First-principles data

## gas-phase MoO(CH3)2Cl2···Al(CH3)3 adduct formed prior to ligand exchange to MoO(CH3)3Cl and Al(CH3)2Cl, spin singlet
ωB97X-D3(BJ) results
Mo-Cl distance (bond that the reaction breaks): 2.33 Å
Mo-Cl Mayer bond order (bond that the reaction breaks): 0.89
Al-C distance (bond that the reaction breaks): 1.97 Å
Al-C Mayer bond order (bond that the reaction breaks): 1.01
Mo-C distance (bond that the reaction forms): 3.65 Å
Mo-C Mayer bond order (bond that the reaction forms): 0.03